First-principles data

According to r2SCAN+rVV10, SnMo₃Se₂Te₆ in P3m1, no. 156 has a mean atomic volume of 25.8 Å^3/atom.

According to DFT (PBEsol), Al₃Zn₂Sn in P4/mmm, no. 123 has a bulk modulus K of 70 GPa.

According to hybrid DFT (HSE06), Fe₂RuIn₃ in P4/mmm, no. 123 has a computed band-gap energy of 0.00 eV.

At the r2SCAN+D3(BJ)-ATM level, TeSe3O in P1 (-1% biaxial strain in the (010) plane) shows a mean atomic volume of 25.7 Å^3/atom.

At the DFT (r2SCAN) level, TiVAl₆ in P4/mmm, no. 123 shows a D(E) averaged from about 0.2 eV below to about 0.2 eV above E_F of 0.326 states/eV per atom.

According to BEEF-vdW, PdAg in P-6m2, no. 187 has a D(E) averaged from about 0.2 eV below to about 0.2 eV above E_F of 0.502 states/eV per atom, a mean Fermi velocity ⟨v_F⟩ of 6.199 10⁵ m/s, a free-carrier plasma energy averaged over all directions of 5.942 eV, an ω_p (basal plane) of 6.063 eV, a Drude ħω_p (c-axis component) of 5.692 eV and an orientation-averaged ρλ product of 9.955 10⁻¹⁶ Ω m².

In experiments on La2O3 (A-type hexagonal, P-3m1), the formation enthalpy is -1793.7 kJ/mol. According to r2SCAN+rVV10, La2O3 in R-3 has an E_form of -3.62 eV atom⁻¹.

According to DFT (r2SCAN), NbTi₃Ge₂ in I4mm, no. 107 has a D(E) averaged from about 0.2 eV below to about 0.2 eV above E_F of 0.737 states/eV per atom.

According to AM05, Co₂Ag₃ in R-3m, no. 166 has a D(E) averaged from about 0.2 eV below to about 0.2 eV above E_F of 1.103 states/eV per atom, a spin polarization P close to the Fermi level of -73.69 % and a highest spin magnetic moment among all atomic sites of 1.817 μB.

According to DFT (r2SCAN), LiAg₂NbSeS₃ in Cm, no. 8 has a mean atomic volume of 28.0 Å^3/atom.

At the DFT (PBEsol) level, K₂ThCu₂S₄ in C2/m, no. 12 (+0.5% biaxial strain in the (100) plane) shows a mean atomic volume of 22.5 Å^3/atom.

At the MACE-MPA-0 (machine-learned potential) level, Zr₂GaO in Cm, no. 8 (remark: doubtful: it relaxed to a cell whose proportions differ from the given one's by over 8%) shows a highest Γ-point phonon frequency of the simulation cell of 370.1 1/cm.